DFT results

reactant complex of the gas-phase protolysis Ti(N(CH3)2)2Cl2 + CH3OH → Ti(N(CH3)2)(CH3O)Cl2 + HN(CH3)2, spin multiplicity 1 | ωB97X-D3(BJ) | H-N bond distance (bond that forms during the reaction) 3.63 angstrom | H-N Mayer bond order (bond formed by the reaction) 0.00
post-reaction complex of the gas-phase silylation Mo(N(CH<sub>3</sub>)<sub>2</sub>)4 + SiH<sub>2</sub>Cl<sub>2</sub> → Mo(N(CH<sub>3</sub>)<sub>2</sub>)3(SiHCl<sub>2</sub>) + HN(CH<sub>3</sub>)<sub>2</sub>, spin multiplicity 1 | ωB97X-D3(BJ) | H-N bond distance (bond that forms during the reaction) 1.01 angstrom | H-N Mayer bond order (bond formed by the reaction) 0.93
reactant complex of the gas-phase addition Mo((CH3)3CN)2Cl2 + N2H4 → Mo((CH3)3CNH)((CH3)3CN)(NH2NH)Cl2, spin multiplicity 1 | ωB97X-D3(BJ) | length of the H–N bond that is cleaved in the reaction 1.02 angstrom | Mayer bond order for the hydrogen–nitrogen bond that undergoes cleavage in the reaction 0.98 | Mo-N bond distance (bond that forms during the reaction) 2.31 angstrom | Mo-N Mayer bond order (bond formed by the reaction) 0.49 | H-N bond distance (bond that forms during the reaction) 2.68 angstrom | H-N Mayer bond order (bond formed by the reaction) 0.00